compound & space group & system & method & remark & result & observed \\
\hline
MgZn$_{4}$S$_{4}$Se & No. 44 & Ga$_{Mg}$, 1 in every 5 substituted & vdW-DF2 & doubtful: the moment doesn't fit the electron count, so bands are partly filled on this k-mesh & net μ$_{spin}$ per cell 0.882 μB; maximum local spin moment 0.225 μB & - \\
AgSn4 & Ccce & - & r2SCAN & - & density of states N(E) averaged over approximately E$_{F}$ ± 0.4 eV 0.410 states/eV per atom & - \\
ZrSeS & No. 74 & - & LDA & - & computed E$_{g}$ 0.00 eV & ZrSeS (P-3m1): band gap 1.46 eV (single crystal, n-type, approximate) \\
MgAg$_{2}$GeTe$_{4}$(100) & No. 121 & 15.8 Å slab & HSE06 & - & VBM depth below vacuum 6.04 eV & - \\
Bi$_{3}$GaS$_{3}$Se$_{3}$ & No. 6 & - & rev-vdW-DF2 & - & volume 26.8 Å^3/atom & - \\
Zr$_{2}$IrPt$_{3}$Si$_{4}$ & No. 115 & - & r2SCAN & - & lattice parameter along the a axis 3.879 angstrom; c 10.61 angstrom & - \\
Nb3S4 & P63/m & F substituting for S (6-fold site), 1 in 16 & TM & doubtful: it includes the strain energy of another functional's geometry & substitution energy E$_{sub}$ -0.43 eV & - \\
FeCoNi$_{3}$(001) & No. 63 & 6.9 Å slab & HSE06 & - & computed E$_{g}$ 0.00 eV & - \\
SrScPt$_{2}$In & No. 119 & Zr$_{Sc}$, 1 in every 5 substituted & PET-OMat-S (machine-learned potential) & - & substitution energy E$_{sub}$ 0.46 eV & - \\
ZnSb$_{2}$(001) & No. 96 & 10.5 Å slab & HSE06 & - & computed E$_{g}$ 1.35 eV & - \\
Sc$_{2}$Rh$_{5}$AlB$_{2}$ & No. 127 & neutral Rh$_{Al}$, 40-atom cell, chemical potentials of the pure elements & SG4 & doubtful: it includes the strain energy of another functional's geometry & E$_{f}$ 3.12 eV & - \\
MAX-phase Ti$_{2}$GaN & - & Ru$_{Ga}$, 1 in every 8 substituted & PBEsol & - & density of states N(E) averaged over approximately E$_{F}$ ± 0.4 eV 0.448 states/eV per atom & - \\